| Formula | System | Functional | Ti-N distance at the transition state (a bond that the reaction forms) [Å] | N-Si distance at the transition state (a bond that the reaction forms) [Å] | Ti-N distance at the transition state (a bond that the reaction breaks) [Å] |
|---|---|---|---|---|---|
| bare β-Si3N4(0001) | reaction Ti(NMe2)4 → Ti(NMe2)3* + NMe2* (dissociative adsorption), 1.50 nm² cell | r²SCAN+rVV10 | 1.99 | 1.75 | 3.50 |